Calculated properties

CuNb2Si2 in Immm by DFT-r2SCAN -> atomic volume 14.5 Å³/atom
Pd6SbZn in P4/mmm by DFT-r2SCAN -> atomic volume 15.4 Å³/atom
Ca5FSn3 in I4/mcm by DFT-r2SCAN -> atomic volume 27.7 Å³/atom
ScSnZr3 in P-1 by DFT-r2SCAN -> atomic volume 22.9 Å³/atom
Nb2Pt3Rh3 in Pmmm by DFT-r2SCAN -> atomic volume 15.0 Å³/atom
Al3AuNiPdZr3 in P-6 by DFT-r2SCAN -> atomic volume 17.4 Å³/atom
MnPd7Te2 in I4/mmm by DFT-r2SCAN -> atomic volume 17.8 Å³/atom
AlCo2Zn in Fm-3m by DFT-r2SCAN -> atomic volume 11.5 Å³/atom
MgPd6Ag3 in P21/m by DFT-r2SCAN -> atomic volume 15.7 Å³/atom
C13H12ClNO in P2_1 by r2SCAN+rVV10 -> atomic volume 9.4 Å³/atom
Ge4PtRh3Y2 in P-4m2 by DFT-r2SCAN -> atomic volume 17.6 Å³/atom
MgScTe3Tl in P2_1/m by r2SCAN+rVV10 -> atomic volume 32.1 Å³/atom
LaNiO4Sr in Cmcm by r2SCAN+U -> atomic volume 13.0 Å³/atom
Mo5MnRh6 in Cmmm by DFT-r2SCAN -> atomic volume 14.4 Å³/atom
CaIn2As2O7 in R32 by DFT-r2SCAN -> atomic volume 17.5 Å³/atom
IrO4Rh in Cmmm by DFT-r2SCAN -> atomic volume 10.5 Å³/atom
MgZnCoF6 in P-31c by r2SCAN+U -> atomic volume 11.1 Å³/atom
BMgRh2 in Pmma by DFT-r2SCAN -> atomic volume 12.9 Å³/atom
Ca2Au3Al4Ge in P-4m2 by DFT-r2SCAN -> atomic volume 20.1 Å³/atom
In2Sn in R-3m by DFT-r2SCAN -> atomic volume 27.1 Å³/atom
ordered Zr0.5Ti0.5Pd2 in Cmcm by DFT-r2SCAN -> atomic volume 16.0 Å³/atom
Sr2CuAu3Al4 in P-4m2 by DFT-r2SCAN -> atomic volume 20.8 Å³/atom
LuO3Ti in Cc by r2SCAN+U -> atomic volume 12.2 Å³/atom
YCo2Al3 in P6/mmm by DFT-r2SCAN -> atomic volume 15.7 Å³/atom
Co2Ge2Yb in I4/mmm by DFT-r2SCAN -> atomic volume 15.5 Å³/atom
Cu3Pd12Rh in P4/mmm by DFT-r2SCAN -> atomic volume 14.3 Å³/atom
Cu5In2Sr in Immm by DFT-r2SCAN -> atomic volume 18.4 Å³/atom
K2GeTe3 in P-1 by r2SCAN+rVV10 -> atomic volume 37.3 Å³/atom
C2InPZr4 in P-6m2 by DFT-r2SCAN -> atomic volume 17.1 Å³/atom
Y5Ni6In11 in Cmmm by DFT-r2SCAN -> atomic volume 20.4 Å³/atom
AsCuNa2S4 in I-4 by DFT-r2SCAN -> atomic volume 22.1 Å³/atom
ErS8Tb3Tl4 in R-3m by r2SCAN+rVV10 -> atomic volume 25.7 Å³/atom